First-principles data

DFT (r2SCAN) run on Zr4RuOs3 (space group I4/mmm) finished: density = 12.31 g/cm³, energy above competing phases = 1 meV/atom, cohesive energy = 7.33 eV/atom, states at Fermi level = 0.20 per eV per atom